DFT results

## KF3 in P4/mbm
r²SCAN results
mean refractive index change per unit pressure: 21.74 10⁻³ per GPa
largest stress-optical coefficient: 207.68 per TPa
largest longitudinal-mode acousto-optic figure of merit: 41.49 10⁻¹⁵ s³/kg
max. Brillouin FOM (n⁷p²/ρv): 1186.4 10⁻⁹ m² s/kg

## kesterite Na2ZnSnS4
r²SCAN+rVV10 results
mean refractive index change per unit pressure: 25.36 10⁻³ per GPa
largest longitudinal-mode acousto-optic figure of merit: 27.41 10⁻¹⁵ s³/kg
max. Brillouin FOM (n⁷p²/ρv): 500.1 10⁻⁹ m² s/kg

## Ca3BiCl3 in #221
r²SCAN+rVV10 results
mean refractive index change per unit pressure: 16.23 10⁻³ per GPa
largest stress-optical coefficient: 23.4 per TPa
largest longitudinal-mode acousto-optic figure of merit: 13.72 10⁻¹⁵ s³/kg

## MoO3 in R3c
r²SCAN+rVV10 results
mean refractive index change per unit pressure: 26.70 10⁻³ per GPa
largest stress-optical coefficient: 172.86 per TPa
largest longitudinal-mode acousto-optic figure of merit: 128.3 10⁻¹⁵ s³/kg
max. Brillouin FOM (n⁷p²/ρv): 2660 10⁻⁹ m² s/kg

## Tl2Se3Cl2 in #5
r²SCAN+rVV10 results
mean refractive index change per unit pressure: 144.21 10⁻³ per GPa
largest stress-optical coefficient: 112.09 per TPa
largest longitudinal-mode acousto-optic figure of merit: 1109.9 10⁻¹⁵ s³/kg
max. Brillouin FOM (n⁷p²/ρv): 6178 10⁻⁹ m² s/kg

## K2GaAlTe4 in I-42m
r²SCAN+rVV10 results
mean refractive index change per unit pressure: 51.80 10⁻³ per GPa
largest stress-optical coefficient: 39.54 per TPa
largest longitudinal-mode acousto-optic figure of merit: 86.45 10⁻¹⁵ s³/kg
max. Brillouin FOM (n⁷p²/ρv): 1683 10⁻⁹ m² s/kg

## Li2BaGeS4 in I-42m
r²SCAN+rVV10 results
mean refractive index change per unit pressure: 13.94 10⁻³ per GPa
largest stress-optical coefficient: 8.17 per TPa
largest longitudinal-mode acousto-optic figure of merit: 8.42 10⁻¹⁵ s³/kg
max. Brillouin FOM (n⁷p²/ρv): 325 10⁻⁹ m² s/kg

## K2HgO2 in #139
r²SCAN results
mean refractive index change per unit pressure: 13.97 10⁻³ per GPa
largest stress-optical coefficient: 9.89 per TPa
largest longitudinal-mode acousto-optic figure of merit: 10 10⁻¹⁵ s³/kg

## Rb3Cu3As2 in R-3m
r²SCAN+rVV10 results
mean refractive index change per unit pressure: 39.94 10⁻³ per GPa
largest stress-optical coefficient: 88.1 per TPa
largest longitudinal-mode acousto-optic figure of merit: 137.46 10⁻¹⁵ s³/kg
max. Brillouin FOM (n⁷p²/ρv): 897.3 10⁻⁹ m² s/kg

## cesium hexachlorotantalate in #148
r²SCAN+rVV10 results
mean refractive index change per unit pressure: 59.65 10⁻³ per GPa
largest stress-optical coefficient: 27.24 per TPa
largest longitudinal-mode acousto-optic figure of merit: 78.6 10⁻¹⁵ s³/kg
max. Brillouin FOM (n⁷p²/ρv): 591.2 10⁻⁹ m² s/kg

## SrAuSeF in #67
r²SCAN+rVV10 results
mean refractive index change per unit pressure: 17.99 10⁻³ per GPa
largest stress-optical coefficient: 51.33 per TPa
largest longitudinal-mode acousto-optic figure of merit: 150.15 10⁻¹⁵ s³/kg
max. Brillouin FOM (n⁷p²/ρv): 1838 10⁻⁹ m² s/kg

## LaPS4 in #14
r²SCAN+rVV10 results
mean refractive index change per unit pressure: 23.25 10⁻³ per GPa
largest stress-optical coefficient: 27.89 per TPa
largest longitudinal-mode acousto-optic figure of merit: 53.87 10⁻¹⁵ s³/kg
max. Brillouin FOM (n⁷p²/ρv): 1126 10⁻⁹ m² s/kg

## Li3BiSe3 in #161
r²SCAN+rVV10 results
mean refractive index change per unit pressure: 50.41 10⁻³ per GPa
largest stress-optical coefficient: 59.51 per TPa
largest longitudinal-mode acousto-optic figure of merit: 268.8 10⁻¹⁵ s³/kg
max. Brillouin FOM (n⁷p²/ρv): 1393.6 10⁻⁹ m² s/kg

## Sr2NI in R-3m
r²SCAN+rVV10 results
mean refractive index change per unit pressure: 9.12 10⁻³ per GPa
largest stress-optical coefficient: 8.4 per TPa
largest longitudinal-mode acousto-optic figure of merit: 3.66 10⁻¹⁵ s³/kg
max. Brillouin FOM (n⁷p²/ρv): 172 10⁻⁹ m² s/kg

## K2PtI4 in #123
r²SCAN results
mean refractive index change per unit pressure: 75.96 10⁻³ per GPa
largest stress-optical coefficient: 55.55 per TPa
largest longitudinal-mode acousto-optic figure of merit: 182.4 10⁻¹⁵ s³/kg

## matlockite-type calcium hydride chloride
r²SCAN+rVV10 results
mean refractive index change per unit pressure: 10.40 10⁻³ per GPa
largest stress-optical coefficient: 3.48 per TPa
largest longitudinal-mode acousto-optic figure of merit: 7.15 10⁻¹⁵ s³/kg
max. Brillouin FOM (n⁷p²/ρv): 171 10⁻⁹ m² s/kg

## K2SiP2 in #72
r²SCAN+rVV10 results
mean refractive index change per unit pressure: 11.93 10⁻³ per GPa
largest stress-optical coefficient: 28.5 per TPa
largest longitudinal-mode acousto-optic figure of merit: 17.96 10⁻¹⁵ s³/kg
max. Brillouin FOM (n⁷p²/ρv): 977 10⁻⁹ m² s/kg

## ordered K0.5Na0.5SbS2 in #5
r²SCAN results
mean refractive index change per unit pressure: 77.65 10⁻³ per GPa
largest stress-optical coefficient: 118.47 per TPa
largest longitudinal-mode acousto-optic figure of merit: 289.83 10⁻¹⁵ s³/kg
max. Brillouin FOM (n⁷p²/ρv): 4735.8 10⁻⁹ m² s/kg

## Ba2RuH6 in Fm-3m
r²SCAN+rVV10 results
mean refractive index change per unit pressure: 11.28 10⁻³ per GPa
largest stress-optical coefficient: 11.94 per TPa
largest longitudinal-mode acousto-optic figure of merit: 9.49 10⁻¹⁵ s³/kg
max. Brillouin FOM (n⁷p²/ρv): 158 10⁻⁹ m² s/kg

## Pb2GeCl6 in #14
r²SCAN+rVV10 results
mean refractive index change per unit pressure: 54.62 10⁻³ per GPa
largest stress-optical coefficient: 37.44 per TPa
largest longitudinal-mode acousto-optic figure of merit: 154.51 10⁻¹⁵ s³/kg
max. Brillouin FOM (n⁷p²/ρv): 1232 10⁻⁹ m² s/kg

## Na2HgSiS4 in #82
r²SCAN+rVV10 results
mean refractive index change per unit pressure: 13.41 10⁻³ per GPa
largest longitudinal-mode acousto-optic figure of merit: 11.6 10⁻¹⁵ s³/kg
max. Brillouin FOM (n⁷p²/ρv): 215.7 10⁻⁹ m² s/kg

## K2NaBP2 in #71
r²SCAN results
mean refractive index change per unit pressure: 14.34 10⁻³ per GPa
largest stress-optical coefficient: 77.53 per TPa
largest longitudinal-mode acousto-optic figure of merit: 23.4 10⁻¹⁵ s³/kg

## Zn(NO3)2 in Pa-3
r²SCAN+rVV10 results
mean refractive index change per unit pressure: 7.40 10⁻³ per GPa
largest stress-optical coefficient: 53.2 per TPa
largest longitudinal-mode acousto-optic figure of merit: 5.69 10⁻¹⁵ s³/kg
max. Brillouin FOM (n⁷p²/ρv): 180.9 10⁻⁹ m² s/kg

## Na4Zr3S14 in #15
r²SCAN+rVV10 results
mean refractive index change per unit pressure: 63.38 10⁻³ per GPa
largest longitudinal-mode acousto-optic figure of merit: 131.61 10⁻¹⁵ s³/kg
max. Brillouin FOM (n⁷p²/ρv): 2804 10⁻⁹ m² s/kg